DFT results

SnCdCuAgSe2S2 in P1 by r2SCAN+rVV10 → ΔH_f -0.46 eV/atom
ZnCdSSe in Pm by DFT (PBEsol) → ΔH_f -0.65 eV/atom